DFT results

| formula | system | functional | remark | E$_k$(projectile) at t = 47.8 fs [eV] | E$_k$(projectile) at t = 63.9 fs [eV] | E$_k$(projectile) at t = 160.2 fs [eV] | E$_k$(projectile) at t = 285.5 fs [eV] | E$_k$(projectile) at t = 369.5 fs [eV] | E$_k$(projectile) at t = 495.2 fs [eV] |
|---|---|---|---|---|---|---|---|---|---|
| Si(100)-(2×1), with one Br on each dimer atom | one impact of a neutral 25 eV Br atom, incident along the normal, aimed at a point 0.1 Å from the highest Si atom, on a line that passes 0.77 Å from Br 2.1 Å above the top and 0.10 Å from Si at the top, slab at 0 K, depths below the host's highest atom, negative above it | r2SCAN molecular dynamics | one trajectory, not a mean | 6.83 | 5.87 | 1.19 | 0.68 | 0.87 | 0.37 |